Computed values

Q: What does PBEsol give for rhombohedral perovskite NbKO3 (+2.4% isotropic strain within the (11-20) plane)?
A: The theoretical Eg is 2.19 eV.

Task: estimate the SevenNet-l3i5+D3(BJ) (machine-learned potential) result for Mg5SSe4 [R3m].
Answer: bulk modulus B 50 GPa